Simulation summary

crystal  symmetry  theory  volume per atom [Å³/atom]
IST (In3SbTe2)  C2/c  PBEsol  28.5
MnLiNaI2Br2  C2  r²SCAN+rVV10  31.2